Simulation summary

- gaseous VO(OiPr)3⁺, doublet, cation of: triisopropoxooxovanadium: ωB97X-D3(BJ) shortest V-O distance (center to ligand) 1.552 Å, longest V-O distance (center to ligand) 1.967 Å, smallest O-V-O angle 105 degrees, largest O-V-O angle 112 degrees